Calculated properties

Task: estimate the r2SCAN meta-GGA result for Bi substituting for Mo (site 2 of 2) in TiMo3N4 in P-6m2 (1 in 12).
Answer: average DOS within approximately ±0.4 eV of the Fermi level 0.402 states/eV per atom

Q: What does DFT (PBE) give for NiCuAl₅ in R3m?
A: The average DOS within approximately ±0.4 eV of the Fermi level is 0.388 states/eV per atom.

Task: estimate the DFT (PBE) result for RuO₂ in I4₁/amd.
Answer: average DOS within approximately ±0.4 eV of the Fermi level 0.662 states/eV per atom

Q: What does DFT-LDA give for substitutional Ge on the Al site (site 1 of 2) in Nb₃Mo₃Al₂ in Pmm2 (25% Ge doping) (remark: doubtful)?
A: The average DOS within approximately ±0.4 eV of the Fermi level is 0.700 states/eV per atom.

Task: estimate the r2SCAN meta-GGA result for L12 PdAu3 in Pm-3m.
Answer: average DOS within approximately ±0.4 eV of the Fermi level 0.342 states/eV per atom and mixing energy relative to Pd and Au in the Fm3̄m structure -87.61 meV/atom

Task: estimate the r²SCAN+SOC result for a neutral Zn vacancy (next to 4 Cd, 4 Pt and 4 Zn) in LiPt3CdZn3 in P-4m2 (32-atom cell).
Answer: average DOS within approximately ±0.4 eV of the Fermi level 0.327 states/eV per atom

Task: estimate the DFT-LDA result for neutral H in an interstitial position in SnSTe in P3m1 (24-atom supercell).
Answer: average DOS within approximately ±0.4 eV of the Fermi level 0.400 states/eV per atom

Task: estimate the DFT (PBEsol) result for substitutional Zn on the Al site in A15 Nb₃Al in Pm3̄n (12.5% Zn doping).
Answer: average DOS within approximately ±0.4 eV of the Fermi level 1.261 states/eV per atom